DFT results

Within r2SCAN, O-site S (site 1 of 3) in rhombohedral LiBa5Nb4O15 [R-3m] (1 in 15) is found to have a density of states within about 0.4 eV of the Fermi level of 0.149 states/eV per atom.
rhombohedral Ba3As(11-20) [R-3m] (6.9 Å film) was studied in HSE06, where its computed band gap equals 0.00 eV.
Within PET-MAD-S 1.6 (machine-learned potential), Hf-site Ta (site 1 of 2) in tetragonal Hf3ZrC4 [P4/mmm] (1 in 12) is found to have a substitution energy of 0.47 eV.
rhombohedral Tl2MnSnBr6 [R-3] was studied in r2SCAN, where its energy of formation equals -1.11 eV/atom.